First-principles data

## AlH2(dmap) adsorbed on Al/Cu-terminated η2-CuAl(001) (axes b < c < a), dmap: 1-dimethylamino-2-propoxide
rev-vdW-DF2 results
closest Al(ads)–Cu(surf) contact: 2.60 Å
shortest Al_ads–Al_surf distance: 2.63 Å
closest O(ads)–Al(surf) contact: 1.89 Å
closest H(ads)–Al(surf) contact: 1.74 Å
d$_{max}$(C-C) within the adsorbate: 1.53 Å
Al–O bond length in the adsorbate: 1.89 Å

## Al(iPr-amd)I adsorbed on Al/Cu-terminated θ-CuAl2(101), iPr-amd: N,N'-diisopropylacetamidinate
rev-vdW-DF2 results
closest Al(ads)–Cu(surf) contact: 2.34 Å
shortest Al_ads–Al_surf distance: 2.93 Å
closest N(ads)–Al(surf) contact: 2.11 Å
Al–C bond length in the adsorbate: 2.44 Å
d$_{max}$(C-C) within the adsorbate: 1.53 Å
longest Al-N bond length in the adsorbate: 2.06 Å